FNb$_{3}$O$_{7}$ (space group No. 8) by HSE06 → net magnetic moment μ 0.00 μB per atom